Simulation summary

Compound & Space group & Case & Theory & Remark & Substitution energy [eV] \\
\hline
Au$_{2}$Mg$_{3}$Zn$_{4}$ & C2/m, No. 12 & Hg$_\text{Zn}$ (next to 2 Au, 6 Mg and 2 Zn), 1 of 16 replaced & LDA & doubtful: it includes the strain energy of another functional's geometry & -0.49 \\
CaCsP & P4/nmm, No. 129 & Sc$_\text{Ca}$, 1 of 8 replaced & PBEsol & - & 0.53 \\
Cu2Ti3CrS8 & R-3m & N substituting for S (next to 1 Cu and 3 Ti), 1 in 16 & MACE-MPA-0 (machine-learned potential) & not the ground state & 0.64 \\
Ba2SrMgO & P4/mmm & K substituting for Ba, 1 in 12 & HSE06 & - & 0.56 \\
B$_{4}$Co$_{2}$FeNi & Pm, No. 6 & Cr$_\text{Fe}$, 1 of 4 replaced & HSE06 & - & 0.24 \\
Hf$_{2}$Si & I4/mcm, No. 140 & Na$_\text{Si}$, 1 of 8 replaced & HSE06 & - & 5.66 \\
CuS$_{4}$Zr$_{2}$ & I4$_{1}$/amd, No. 141 & Zn$_\text{Cu}$, 1 of 4 replaced & optPBE-vdW & - & -0.13 \\
Au$_{2}$CaSr$_{2}$ & P4/mbm, No. 127 & Cd$_\text{Ca}$, 1 of 6 replaced & r2SCAN & - & -0.03 \\
Ag$_{3}$O$_{4}$P & R3c, No. 161 & As$_\text{P}$, 1 of 8 replaced & r2SCAN+rVV10 & - & 3.81 \\
Ge$_{6}$Nb$_{2}$Ta & C222, No. 21 & Zr$_\text{Ta}$, 1 of 4 replaced & PET-OMat-S (machine-learned potential) & - & -0.92 \\
B$_{6}$NbTa$_{2}$ & P-31m, No. 162 & Zr$_\text{Ta}$, 1 of 6 replaced & BEEF-vdW & - & -1.09 \\
GeSb$_{3}$Zr$_{5}$ & P6$_{3}$/mcm, No. 193 & Al$_\text{Ge}$, 1 of 4 replaced & optPBE-vdW & doubtful: it includes the strain energy of another functional's geometry & 0.57 \\
AlB2-type B$_{2}$Sc & - & Se$_\text{B}$, 1 of 16 replaced & mBEEF & doubtful: it includes the strain energy of another functional's geometry & 1.97 \\
As$_{2}$Ga$_{4}$InSb$_{3}$ & R3m, No. 160 & Ge$_\text{Sb}$ (site 3 of 3), 1 of 9 replaced & SOGGA11 & doubtful: it includes the strain energy of another functional's geometry & 0.18 \\
Au$_{4}$Ba$_{2}$Ga$_{3}$Sb & C222, No. 21 & K$_\text{Ba}$, 1 of 6 replaced & HSE06 & - & 1.47 \\
SrCaAuN & P21/m & Mg substituting for Ca, 1 in 8 & HSE06 & - & 0.43 \\
Ca$_{3}$Pt$_{4}$Zn$_{7}$ & P-1, No. 2 & Mg$_\text{Zn}$ (next to 3 Pt and 5 Zn), 1 of 14 replaced & HSE06 & - & -0.12 \\
Ag$_{3}$Te & Pm-3m, No. 221 & Pb$_\text{Ag}$, 1 of 24 replaced & r2SCAN+SOC & doubtful: it includes the strain energy of another functional's geometry & 0.34 \\
Mg4Zn4S5Te3 & P3m1 & Bi substituting for Te (site 3 of 3), 1 in 9 & r2SCAN & - & 2.42 \\
Al$_{3}$Ga$_{2}$P$_{5}$ & C2, No. 5 & Si$_\text{Al}$ (site 2 of 2), 1 of 9 replaced & PET-MAD-S 1.6 (machine-learned potential) & - & 1.11 \\
Pd$_{6}$SbY & P4/mmm, No. 123 & Pb$_\text{Sb}$, 1 of 4 replaced & r2SCAN & - & 0.13 \\
Ag$_{3}$Ca$_{3}$Ga & P-1, No. 2 & Cd$_\text{Ga}$, 1 of 4 replaced & PET-MAD-S 1.6 (machine-learned potential) & - & 0.38 \\
Heusler LiNi2Ge & Fm-3m & Mn substituting for Ni, 1 in 16 & HSE06 & doubtful: the cells may be in different spin or electronic states, so their differences needn't come from the stated change & -0.72 \\
MgO$_{4}$V$_{2}$ & R3m, No. 160 & Al$_\text{Mg}$ (4-fold site), 1 of 4 replaced & r2SCAN & - & -0.52 \\
Cs2PbTe2 & C2/c & I substituting for Te, 1 in 12 & LDA & doubtful: it includes the strain energy of another functional's geometry & -0.56 \\
InTi$_{2}$ & I4/mmm, No. 139 & Zr$_\text{Ti}$, 1 of 18 replaced & LDA & doubtful: it includes the strain energy of another functional's geometry & 0.19 \\
Hg$_{3}$SeTe$_{2}$ & P3m1, No. 156 & I$_\text{Te}$ (site 3 of 4), 1 of 16 replaced & PET-OMat-S (machine-learned potential) & - & -0.38 \\
Au$_{9}$BiGa$_{2}$ & P6/mmm, No. 191 & Zn$_\text{Ga}$, 1 of 6 replaced & PET-OMAD-S (machine-learned potential) & - & -0.08 \\
AgIn$_{5}$Te$_{8}$ & P-42m, No. 111 & Sb$_\text{Te}$ (next to 1 Ag and 2 In), 1 of 16 replaced & AM05 & doubtful: it includes the strain energy of another functional's geometry & 1.01 \\
Ti2Pd2Ni2InAl & P-4m2 & Fe substituting for Pd, 1 in 8 & PBEsol & - & 0.62 \\
MoSe$_{8}$Ti$_{2}$W & Imm2, No. 44 & Cd$_\text{Ti}$, 1 of 4 replaced & LDA & doubtful: it includes the strain energy of another functional's geometry & 3.18 \\
Zr3Ni8Al & Cm & Nb substituting for Zr (next to 1 Al, 12 Ni and 3 Zr), 1 in 9 & r2SCAN & - & 0.97 \\